{"formula": "loss of one H atom from adsorbed CHOH to the Co/Si-terminated CoSi2(110) surface, leaving HCO* and H*", "xc": "harmonic transition-state theory on r2SCAN+rVV10//rev-vdW-DF2", "remark": "the same calculation in rev-vdW-DF2 missed its lab check on barriers", "log10(k_f/s⁻¹) at 200 °C": 8.5, "log10(k_f/s⁻¹) at 300 °C": 9.2, "log10(k_f/s⁻¹) at 400 °C": 9.7, "300 °C reverse rate constant per site at unit coverages, log10(k/s⁻¹)": 4.7}
{"formula": "Ge–Si bond cleavage in GeH2(SiH3)-SiH3 (a cluster model of SiGe) by HF2⁻ in aqueous solution", "case": "3 further explicit waters, etchant at 1 mol/L, direct path with no adduct", "xc": "ωB97M-V/C-PCM//B3LYP-D4", "remark": "this method missed its lab check", "relative Gibbs energy of the pre-reactive complex (25 °C, separated reactants as zero) [kJ/mol]": 34.0, "ΔG‡ relative to separated reactants (Ge-F forming, Ge-Si breaking, H transfer, 25 °C) [kJ/mol]": 167.9, "ΔG_PC relative to isolated reactants (T = 25 °C) [kJ/mol]": 25.2}
{"formula": "β-Si3N4", "sg": "P63/m", "case": "Pt on Si's site, charge -3, spin 1/2, about C1 symmetry, nucleus: Si with 4 N at 1.66 to 1.77 Å, 3.26 Å from the atom with the most spin", "xc": "HSE06", "remark": "the isotropic part lacks core polarization", "²⁹Si principal hyperfine coupling constant (smallest in magnitude) [MHz]": 3.66, "²⁹Si hyperfine parameter A_2 (principal values ordered by magnitude) [MHz]": 7.67, "²⁹Si A-tensor eigenvalue of greatest magnitude [MHz]": 8.48}
{"formula": "dissociation of adsorbed C2H2 into 2 adsorbed CH on Rh(111) at a C precoverage of 4.0 nm⁻²", "case": "1.01 nm² cell", "xc": "RPBE//rev-vdW-DF2", "remark": "the barrier may be far too high, as the top wasn't joined to the reactant; no saddle, as the path falls straight to the products", "forward barrier on the proposed reaction coordinate, measured from the adsorbed reactant [eV]": 0.69, "proposed-path E_max relative to infinitely separated product adsorbates [eV]": 0.95}
{"formula": "rutile TiO2", "case": "(111) film clamped to the lattice of IrO2, space group Cm, the ideal rutile cell's axes a ≤ b, single domain at 0 K and fixed strain", "xc": "LDA", "remark": "the same calculation in r2SCAN+rVV10 missed its lab check; functionals disagree on whether it's polar; its symmetry isn't settled; r2SCAN+rVV10 missed a lab check of how strain shifts anatase's soft mode; undoped rutile TiO2 comes out much too soft", "out-of-plane ΔP at 1 MV/cm (softer polarity) [μC cm⁻²]": 19.29, "ESD (1 MV/cm, field normal to film, softer sense) [J/cm³]": 8.54}
{"formula": "aluminum–silicon co-doped tetragonal HfO2 (P42/nmc), on 6.25% and 3.12% of cation sites respectively, with 1.56% of O sites vacant as compensation", "case": "stress-free, one quasi-random Hf29Al2SiO63 cell", "xc": "r²SCAN", "remark": "the same calculation in r2SCAN+rVV10 missed its lab check; the tetragonal cell is distorted, and is tetragonal only on average", "energy above the polar orthorhombic phase (Pca2_1) [meV per formula unit]": -31.8}
{"formula": "aqueous half-reaction [Cu(H2O)6]²⁺ + e⁻ ⇌ [Cu(H2O)4]⁺ + 2 H2O", "xc": "ωB97M-V/SMD//B3LYP-D4 with 12 explicit outer waters", "remark": "the method's mean absolute error on like measurements is 0.19 V", "standard reduction potential vs. SHE [V]": 0.24}
{"formula": "OH-terminated α-cristobalite SiO2(101) bearing 4.9 single Si–OH groups per square nanometer", "case": "C atom (in C10H10ClHf; bonded to H, 2 C and Hf; one of 10 alike) of the adsorbed product of the step O-H* + HfCp2Cl2 → O-Hf(C5H5)2Cl* + HCl, coverage 0.61 per nm²", "xc": "r2SCAN on r2SCAN+rVV10 geometries", "remark": "the product may have lower forms", "ground-state Bader charge of C [e]": -0.22, "Bader charge of C with the core hole (hole charge included) [e]": -1.29, "core-hole-induced increase in the adsorbate's Bader electron count (overestimates CT)": 0.10, "max–min spread in initial-state C 1s chemical shifts among like atoms [eV]": 0.36}
{"formula": "a-InGaZnO4 cooled at a rate of 270 × 10¹² K/s", "case": "In atom (bonded to 4 O and 1 H; to 5 O without the defect; 2.32 Å from the defect) at an O vacancy holding one H (charge +1; as H on metal; the missing O was bonded to 2 In and 1 Ga; nearest metals Ga at 1.9 Å, In at 2.3 Å, In at 2.6 Å, Zn at 2.8 Å and In at 3.1 Å)", "xc": "r²SCAN", "remark": "such values missed their lab check, which had only other elements; a learned potential made the glass", "indium-115 quadrupolar coupling C_Q [MHz]": 425, "electric-field-gradient (EFG) asymmetry η": 0.35}
{"formula": "amorphous Ga-Zn oxide (Ga:Zn = 2:1)", "case": "Zn atom (bonded to 4 O; 3.41 Å from the defect) at an O vacancy holding one H (charge -1; as H on metal; the missing O was bonded to 2 Ga and 2 Zn; nearest metals Ga at 1.1 Å, Ga at 1.7 Å, Zn at 2.5 Å, Ga at 3.2 Å and Zn at 3.4 Å)", "xc": "HSE06 on r2SCAN geometries", "remark": "such values missed their lab check; a learned potential made the glass; metals trap two of the electrons, and in HSE06 such forms are almost never as stable as charge +1; includes a lasting rearrangement of the glass", "QCC C_Q for Zn-67 [MHz]": -31.5}
{"formula": "CH2CCHC(CH2)OH_ad → CH2CCHC(CH2)O_ad + H_ad on the (010) facet of ScSi terminated by both Sc and Si (axis lengths c < a < b)", "xc": "RPBE//rev-vdW-DF2", "activation barrier relative to the adsorbed reactant [eV]": 0.51, "E_TS − E(gas-phase reactant) [eV]": -1.19}
{"formula": "amorphous Ga2O3", "case": "Ga atom (bonded to 4 O; 2.61 Å from the defect) at an O vacancy holding one H (charge +1; as H on metal; the missing O was bonded to 3 Ga; nearest metals Ga at 1.8 Å, Ga at 1.8 Å, Ga at 2.6 Å, Ga at 3.1 Å and Ga at 3.4 Å)", "xc": "r²SCAN", "remark": "not checked against measurements; a learned potential made the glass; without the cell's charged background, about 0.2 eV higher per unit of positive charge; with the core hole its sign may differ", "initial-state gallium 1s core-electron binding energy minus its mean value in the film without defects [eV]": 0.67, "initial-state Ga 1s core-level shift (CLS) from the same atom's binding energy in the pristine structure [eV]": 0.48}
{"formula": "MoCl4* dissociation to MoCl3* and Cl* on the Mo/N termination of β-Mo2N(001)", "xc": "harmonic transition-state theory on RPBE//rev-vdW-DF2", "remark": "it probably has a faster way to split", "log10(k_f/s⁻¹) at 200 °C": 5.8, "log10(k_f/s⁻¹) at 300 °C": 7.0, "log10(k_f/s⁻¹) at 400 °C": 7.8, "300 °C reverse rate constant per site at unit coverages, log10(k/s⁻¹)": 8.3, "log10 of the reaction probability per incident gas molecule at 300 °C": 0.0}
{"formula": "bare a-Al2O3", "case": "surface Al atom (bonded to 3 O, and to S of the adsorbate; level with the adsorbate-free surface's top heavy atom) beside reacted H2S (split into SH (on Al) and H (on O)), coverage 0.90 per nm²", "xc": "r2SCAN on r2SCAN+rVV10 geometries", "remark": "one small patch, and a learned potential made the glass; other products may be lower", "ground-state Bader charge of Al [e]": 2.44, "Bader charge of Al with the core hole (hole charge included) [e]": 2.74}
{"formula": "gaseous Ru(CH3)F4", "xc": "ωB97M-V//ωB97X-D3(BJ)", "2S+1 (ground state)": 4}
{"formula": "vacant Si site on the Si-terminated (101) facet of NiSi (structure type MnP)", "case": "top atoms shifted to the lowest form found in the cut's own cell", "xc": "r2SCAN + transition-state theory with r2SCAN vibrations", "remark": "this method missed its lab check on pure metals' adatoms; a lower path may exist; this form of the face wouldn't be stable in equilibrium", "log10 of the surface-defect hopping diffusivity in cm²/s at 300 °C, transverse to [010]": -16.8, "log₁₀ δD (surface mass transport, cm³/s, 100 °C, across [010], stoichiometric)": -42.7, "log₁₀ δD (surface mass transport, cm³/s, 300 °C, across [010], stoichiometric)": -31.6, "log₁₀ δD (surface mass transport, cm³/s, 400 °C, across [010], stoichiometric)": -28.5}